MACE-MPA-0+D3(BJ) (machine-learned potential) run on CdHgS2 [F-43m] finished: energy relative to the R3m order = 0.089 meV/atom